[PBEsol ΔSCF on r2SCAN+rVV10 geometries] W(110)-(2×1)-O (θ = 1/2, 3-fold hollow sites), surface W atom (bonded to 2 O and 10 W, and to O of the adsorbate; 1.1 Å below the adsorbate-free surface's top heavy atom) beside the adsorbed product of the step H2O → OH* + H* (H2O dissociates at a bond to H), adsorption density 0.88 nm⁻² (remark: its lab check passed, but had no case like this; the product may have lower forms): BE(W 4f7/2) relative to the Fermi edge with single-line experimental calibration = 31.90 eV, tungsten 4f7/2 core-electron binding energy shift (ΔCEBE) from the same level in the substrate = 0.51 eV
[LAK ΔSCF on r2SCAN geometries] W(110)–amorphous Al2O3–W(110) junction with O added at an areal density of 6.2 nm⁻², added W atom (bonded to 5 O at 1.88 to 2.53 Å and 1 W at 2.69 Å; 2.4 Å into the amorphous Al2O3 from the electrode's outer plane) at W on Al's site (2.4 Å into the amorphous Al2O3 from the electrode's outer plane) in a stack (remark: atoms' shifts narrowly missed their lab check; one small model of the interface; the stack has a lower, rebuilt form; includes a wider rearrangement of the stack; a final state screened by an electron from the metal, up to 1 eV under the poorly screened one): W 4f7/2 CEBE (zero at EF, scale calibrated to one measured line) = 32.63 eV, W 4f core-electron binding energy (CEBE) minus its mean inside the electrode without the defect = 1.43 eV
[r2SCAN ΔSCF on r2SCAN+rVV10 geometries] uncovered (100) face of copper, W atom (in Cl4W; bonded to 4 Cl, and to 3 Cu of the surface) of the adsorbed product of the step WCl5 → WCl4* + Cl*, adsorption density 0.99 nm⁻² (remark: its lab check passed, but had no case like this; may be in another magnetic state; its calibration, in a metal, may not carry over; the product may have lower forms; less sure for a transition metal in a compound): BE(W 4f7/2) relative to the Fermi edge with single-line experimental calibration = 31.32 eV
[r2SCAN ΔSCF on r2SCAN+rVV10 geometries] Mo(110)-(2×1)-O (θ = 1/2, 3-fold hollow sites), W atom (bonded to 5 Cl, and to O of the surface) of intact adsorbed WCl5, adsorption density 0.89 nm⁻² (remark: its lab check passed, but had no case like this; partly dissociated, with a bond stretched by over 18%; its calibration, in a metal, may not carry over; at best metastable, as a reacted form is lower; about the mean of a spin-split line; may include a change of magnetic state; less sure for a transition metal in a compound): BE(W 4f7/2) relative to the Fermi edge with single-line experimental calibration = 32.37 eV